| Formula | Space group | Theory | Mean Bader basin volume (Cs) [Å³] | Mean Bader basin volume (Li) [Å³] | Mean Bader basin volume (Ac) [Å³] | Mean Bader basin volume (Se) [Å³] |
|---|---|---|---|---|---|---|
| CsLiAc₂Se₄ (cesium lithium actinium selenide) | Cmcm, no. 63 | r2SCAN+rVV10 | 39.2 | 3.8 | 26.3 | 42.8 |